DFT results

* AgCo4Nb3 (P3m1): DFT (PBEsol) enthalpy of formation 0.28 eV per atom
* AuV (R-3m): r2SCAN meta-GGA enthalpy of formation 0.21 eV per atom
* ScLi3As2 (P-3m1): vdW-DF-cx (remark: doubtful: it includes the strain energy of another functional's geometry) enthalpy of formation -0.93 eV per atom
* Bi4In4HgTe (R3m): r2SCAN meta-GGA enthalpy of formation -0.10 eV per atom